Within DFT (r2SCAN), ordered Nb3Te0.5Se0.5 (Pm-3) is found to have a density of electronic states g(E) within roughly 0.4 eV on either side of the Fermi level of 0.530 states/eV per atom, a Hill-averaged shear modulus G_H of 85.56 GPa, a VRH-averaged elastic modulus E of 220.5 GPa, a max. Γ phonon freq. (computed cell) of 266.3 cm^-1, an enthalpy of mixing ΔH_mix from the Pm-3n end members Nb3Te and Nb3Se of 18.43 meV/atom and a Poisson's ratio from the Hill-averaged bulk and shear moduli of 0.289.

Within mBEEF, SrMgScPt2 (F222) is found to have a density of electronic states g(E) within roughly 0.4 eV on either side of the Fermi level of 0.507 states/eV per atom.